Crystal; Space group; System; measured; Method; Remark; Result
NbWS2Se2; P3m1; neutral Li_i, relative to the pure elements, supercell of 24 atoms; -; DFT-PBE; doubtful: it includes the strain energy of another functional's geometry; E_f -1.69 eV
GaAlSc2O6; R3; -; -; HSEsol; -; theoretical energy band gap 6.08 eV
Al2Ta3Zr3C4; P-3m1; -; -; PET-MAD-S 1.6 (machine-learned potential); -; bulk elastic modulus 157 GPa
InAlO3; P63/mmc; (10-10) surface, 5.6 Å film; -; DFT-HSE06; -; theoretical minimum direct band gap 3.079 eV
ZrO2; -; (010) thin film, ca. 8 Å thick, outermost zirconium exchanged for hafnium; -; DFT-PBE; -; ionization energy 3.87 eV
TiHfBN; R3m; -; -; PET-OMat-S (machine-learned potential); -; "Voigt–Reuss–Hill shear modulus 116.6 GPa; E_VRH 295.0 GPa; stiffness matrix element C11 337.9 GPa; stiffness matrix element C12 150.4 GPa; stiffness matrix element C13 134.0 GPa; stiffness matrix element C33 372.3 GPa"
BaSrRh4Ge4; C2/m; (010) surface, 8.4 Å film; -; DFT-PBEsol; -; near-Fermi-level density of states (DOS, window half-width ≈ 0.2 eV) 0.539 states/eV per atom
MgAg3; -; (111) film, about 7 Å thick; -; DFT-PBEsol; -; "unit-cell edge length a 5.770 angstrom; mean nearest-neighbor separation 2.874 angstrom; thickness between the outermost atoms 4.944 angstrom"
alpha-SnO; -; -; -; r²SCAN+rVV10; -; near-Fermi-level density of states (DOS, window half-width ≈ 0.4 eV) 0.036 states/eV per atom
(11-20)-oriented Ga2NAs surface; R3m; 5.4 Å thick film; -; DFT-r2SCAN; -; theoretical energy band gap 0.57 eV
CrSiTe3; R-3; sheet, 1 layer; -; DFT-r2SCAN; -; "hole eff. mass (directional harmonic avg.) 0.228 m₀; maximum local spin moment 3.296 μ_B"
SnSSe; C2/m; freestanding sheet, 3-layer-thick film; -; PBE+D3(BJ); -; electron affinity χ 5.23 eV
PtIrGe2; Pmn21; -; -; DFT-PBEsol; -; ΔE_f -0.40 eV atom⁻¹
(10-10)-oriented LiCaAs surface; P-62m; 12.4 Å thick film; -; HSE06@PBE; -; theoretical energy band gap 1.39 eV
Hg2K; Imma; -; -; DFT-PBEsol; -; near-Fermi-level density of states (DOS, window half-width ≈ 0.2 eV) 0.529 states/eV per atom
(100)-oriented CdPtHf4 surface; C2/m; 5.6 Å thick film; -; DFT-r2SCAN; -; work function 3.90 eV
GaGeTe; -; freestanding sheet; -; DFT-PBE; -; "theoretical widest band gap in the vicinity of the Fermi level 1.088 eV; theoretical occupied-unoccupied gap 1.088 eV"
(010)-oriented PbSO3 surface; P21/m; 10.6 Å thick film; -; HSE06@PBE; -; theoretical minimum direct band gap 4.234 eV
zinc-blende SiGe; F-43m; (110) surface, 17.7 Å film, hydrogen-capped; -; DFT-PBE; -; theoretical minimum direct band gap 1.015 eV
Sn3TiS8; R-3m; Te_S (next to 2 Sn and 1 Ti), 1 out of 16; -; DFT-r2SCAN; -; "unit-cell edge length a 7.396 angstrom; c lattice constant 17.74 angstrom; average distance from the dopant site to its 3 nearest neighbors 2.879 angstrom; volume change per atom 2.996 %"
(11-20)-oriented YNa3Cl6 surface; R-3; 14.1 Å thick film; -; HSE06@PBE; -; theoretical energy band gap 6.07 eV
(11-20)-oriented AlYN2 surface; R3m; 3.4 Å thick film; -; DFT-PBE; -; theoretical energy band gap 1.28 eV
Cr4CdMgSe8; F-43m; -; -; mBJ; -; theoretical energy band gap 1.31 eV
ZnMgK2F6; Fm-3m; -; -; GW (G₀W₀@PBE); -; theoretical energy band gap 9.83 eV
hexagonal GaS; -; -; band gap 2.5 eV; r²SCAN+rVV10; -; "theoretical widest band gap in the vicinity of the Fermi level 1.794 eV; theoretical occupied-unoccupied gap 1.794 eV"
Ge2SiN4; I-42d; neutral Li_i, 28 atoms per supercell; -; DFT-r2SCAN; -; maximum host-atom displacement Δr_max 0.219 angstrom
S; Pm-3m; -; -; DFT-r2SCAN; -; "near-Fermi-level density of states (DOS, window half-width ≈ 0.2 eV) 0.423 states/eV per atom; ⟨v_F⟩ 15.58 10⁵ m/s"
AlAgCl4; C2/m; -; -; PET-OMat-S+D3(BJ) (machine-learned potential); -; bulk elastic modulus 21 GPa
MoWO6; Amm2; freestanding sheet, 1-layer; -; DFT (LDA); doubtful; work function 8.30 eV
TiHf2CN2; P3m1; neutral V_Hf (next to 3 C and 3 N), 24 atoms per supercell; -; DFT-PBE; -; near-Fermi-level density of states (DOS, window half-width ≈ 0.4 eV) 0.190 states/eV per atom
Sr4Se3S; Pm-3m; -; -; SevenNet-l3i5+D3(BJ) (machine-learned potential); -; "Voigt–Reuss–Hill shear modulus 24.00 GPa; E_VRH 61.70 GPa; highest zone-center phonon frequency of the computed cell 158.8 1/cm; alloy formation enthalpy from the Fm-3m parent compounds SrS and SrSe 9.484 meV atom⁻¹; Poisson's ratio (Hill) 0.285; polycrystalline longitudinal sound velocity 4.267 km/s"
γ-MoC; P-6m2; Fe substituting for Mo, 25% Fe; -; DFT-PBE; -; near-Fermi-level density of states (DOS, window half-width ≈ 0.4 eV) 0.295 states/eV per atom